Simulation summary

Calculations on F_i in intermetallic NiAl [Pm-3m, no. 221] (in equilibrium with HF and H2 at 1 bar each, compound phases excluded) with r2SCAN+rVV10 on rescaled r2SCAN geometries (remark: not checked against measurements) yield a log10 of the solubility in F atoms per host atom (100 °C) of -42.2, a log10 of the solubility in F atoms per host atom (400 °C) of -25.1 and a log10 of the solubility in F atoms per host atom (800 °C) of -17.0.
Calculations on interstitial F in NbAl3 [I4/mmm] (under 1 bar each of HF and H2, if no compound forms) with r2SCAN meta-GGA (remark: not checked against measurements) yield a log10 of the solubility in F atoms per host atom (100 °C) of -32.4, a log10 of the solubility in F atoms per host atom (400 °C) of -19.9 and a log10 of the solubility in F atoms per host atom (800 °C) of -14.0.